Calculations on monoclinic Hf2ZrO (C2) with r²SCAN yield an avg. distance from Zr to its 2 NNs of 2.274 angstrom and an avg. distance from Hf to its 2 NNs of 2.238 angstrom.